Computed values

* loss of one O atom from adsorbed RuO4 to the Ru(0001) surface, leaving RuO3* and O*, at a CO precoverage of 7.9 per nm², supercell area of 1.02 nm²: harmonic transition-state theory on optB88-vdW//rev-vdW-DF2 (remark: the same calculation in rev-vdW-DF2 missed its lab check on clean surfaces' barriers) log10(k_rev/s⁻¹) at 300 °C, per site at unit coverages 4.8, base-10 logarithm of the reaction probability per incident gas molecule at 300 °C, if not blocked by the layer 0.0
* splitting of adsorbed SiFI2 into adsorbed SiI2 and one fluorine adatom on the silicon-terminated (10-11) plane of hexagonal MoSi2: harmonic transition-state theory on r2SCAN+rVV10//rev-vdW-DF2 (remark: the same calculation in rev-vdW-DF2 missed its lab check on barriers; the surface itself rearranges) log10(k_rev/s⁻¹) at 300 °C, per site at unit coverages 3.2
* H2* + Cl* → HCl* + H* on Mo(110) (8.9 Cl/nm² precoverage), supercell area of 1.12 nm²: harmonic transition-state theory on rev-vdW-DF2 (remark: this method missed its lab check on clean surfaces' barriers; the layer rearranges into a higher form than its reference, and a lower one may exist; the barrier may be too high, as the path starts above the reactants' lowest state) log10(k_rev/s⁻¹) at 300 °C, per site at unit coverages 5.8
* SiBrI2* → SiI2* + Br* on C49 TiSi2(021) (Si-terminated, a < c < b setting): harmonic transition-state theory on rev-vdW-DF2 (remark: this method missed its lab check on barriers; an adsorbate has partly split; the barrier may be far too high, as the path may not begin at the reactant's lowest pose; an earlier saddle may be higher) log10(k_rev/s⁻¹) at 300 °C, per site at unit coverages 2.9